Computed values

## Sc8CS3 [R-3m]
r²SCAN results
(ρλ)_max (worst transport axis): 43.2 ×10⁻¹⁶ Ω m²

## C8H8Br4 [P21/c]
r²SCAN+rVV10 results
mean atoms-in-molecules (AIM) charge on C: -0.02 e
mean atoms-in-molecules (AIM) charge on H: 0.04 e
mean atoms-in-molecules (AIM) charge on Br: -0.04 e